Simulation summary

formula  space group  system  functional  result
orthorhombic ordered SrZn2In0.5Ga0.5Ge  #38  at the lattice parameters of Sr2Zn4AlGaGe2  r²SCAN  density of states within about 0.2 eV of the Fermi level 0.226 states/eV per atom
pyrochlore Lu2Ti2O7  #227  (001) plane strained biaxially by -0.5%  DD-RSH-CAM+SOC  theoretical smallest direct gap 5.500 eV
tetragonal ordered PbS0.2Se0.6Te0.2  #107  -  MN15-L  hole mass (harmonic mean over directions) 0.302 m_e
monoclinic PdSnSeS2  #12  -  r2SCAN+rVV10  volume 24.4 Å³ per atom
cubic Sr3InO  #221  (001) plane strained biaxially by -2%  r²SCAN  density of states within about 0.2 eV of the Fermi level 0.779 states/eV per atom; Drude plasma energy (mean over directions) 3.009 eV; Drude plasma energy (in the basal plane) 3.236 eV; Drude plasma energy (along c) 2.492 eV; resistivity times mean free path, ρλ (mean over directions) 23.11 10⁻¹⁶ Ω m²; resistivity times mean free path, ρλ (in the basal plane) 19.56 10⁻¹⁶ Ω m²
trigonal LiLaTe2  #164  -  AM05  volume 31.0 Å³ per atom
rhombohedral ordered K0.5Na0.5BaBr3  #146  (0001) plane strained biaxially by +1.5%  GW (G₀W₀@r2SCAN)  theoretical smallest direct gap 7.019 eV
orthorhombic W3Zn2CdMg6  #69  -  r²SCAN  density of states within about 0.4 eV of the Fermi level 0.791 states/eV per atom
tetragonal Fe7NiN2  #139  -  rev-vdW-DF2  magnetic moment 1.75 μB per atom
Bi4P2S3  P-3m1  -  HSE06+D3  density 7.215 g/cm³; mean distance to the nearest neighbour 2.765 Å; lattice constant a 4.029 Å; lattice constant c 16.27 Å; mean distance from the P site to its 6 nearest neighbours 2.897 Å
tetragonal YRuCoB2  #119  -  HSE  theoretical band gap 0.00 eV
epsilon-Fe2N-type V2C  -  -  PBEsol+DMFT  largest lasting moment of a d shell in the paramagnet 0.097 μB; largest instantaneous moment of a d shell 1.790 μB; mass enhancement of the quasiparticles 1.222